First-principles data

TlCuSb2Te4 (Cmc21), temperature: 300, doping: 20 by a constant relaxation time in r2SCAN with spin-orbit coupling → Seebeck coefficient at 300 K and an electron concentration of 10²⁰ cm⁻³ in the constant relaxation time approximation -80 μV K⁻¹, S (p-type, 10²⁰ cm⁻³, 300 K, constant τ) 166 μV K⁻¹
monoclinic Cl6I3Sb (C2/m), temperature: 300, doping: 20 by a constant relaxation time in r2SCAN with spin-orbit coupling → Seebeck coefficient at 300 K and an electron concentration of 10²⁰ cm⁻³ in the constant relaxation time approximation -230 μV K⁻¹, S (p-type, 10²⁰ cm⁻³, 300 K, constant τ) 275 μV K⁻¹